First-principles data

Within r2SCAN+rVV10, InBrCl₂ (space group No. 66) is found to have an electrons' distance to the next band at their edge of 0.36 eV, a holes' least distance to the next band, among the states near their edge of 0.00 eV, a hole mass in the lightest direction of 0.72 mₑ, a hole mass in the heaviest direction of 7.66 mₑ, a distance from the holes' edge to the other spin's of 0.00 eV and a holes' distance to the next band at their edge of 0.11 eV.
KTi4AsO2Te2 (space group P4/mmm) was studied in r²SCAN, where its volume equals 19.6 Å³/atom.